Within r²SCAN shifted to the HSE06 gap, LaSiP3 in P21/c, #14 is found to have a RI at 589 nm (16° from the c axis) of 3.58, a refractive index for 589 nm light polarised parallel to the b-axis of 3.87 and a refractive index at 589 nm for light polarized at 20° to a of 3.97.

Na2Pb2MgO6 in C2/m, #12 was studied in r²SCAN shifted to the HSE06 gap, where its refractive index at 589 nm for light polarized nearly perpendicular to the ab plane equals 1.93, its refractive index for 589 nm light polarised parallel to the b-axis equals 2.10 and its refractive index at 589 nm for light polarized at 4° to a equals 2.10.

Within r²SCAN+rVV10 shifted to the HSE06 gap, C14H24O2 in P21, #4 is found to have a refractive index for 589 nm light polarised parallel to the b-axis of 1.62, a RI at 589 nm (3° from the c axis) of 1.63 and an index of refraction at 589 nm approximately perpendicular to the bc-plane of 1.65.

NaHoCr2O8 in I-4m2, #119 was studied in r²SCAN shifted to the HSE06 gap, where its ordinary refractive index at 589 nm equals 2.16 and its refractive index n_c at 589 nm equals 2.29.

BaAg2SnSe2S2 in C2, #5 was studied in r²SCAN+rVV10 shifted to the HSE06 gap, where its index of refraction at 589 nm approximately perpendicular to the bc-plane equals 2.64, its RI at 589 nm (5° from the c axis) equals 2.88 and its refractive index for 589 nm light polarised parallel to the b-axis equals 2.92.

CsAgCdTe2 in I-4m2, #119 was studied in r²SCAN+rVV10 shifted to the HSE06 gap, where its ordinary refractive index at 589 nm equals 2.87 and its refractive index n_c at 589 nm equals 2.95.

C10H13NO3 in P-1, #2 was studied in r²SCAN+rVV10 shifted to the HSE06 gap, where its refractive index at 589 nm for light polarized at 3° to a equals 1.57, its refractive index for 589 nm light polarised at an angle of 9° to the b-axis equals 2.09 and its refractive index at 589 nm for light polarized nearly perpendicular to the ab plane equals 2.12.

Cs2Ge2Se5 in C2/c was studied in r²SCAN+rVV10 shifted to the HSE06 gap, where its RI at 589 nm (28° from the c axis) equals 2.34, its refractive index for 589 nm light polarised parallel to the b-axis equals 2.36 and its refractive index at 589 nm for light polarized at 46° to a equals 2.39.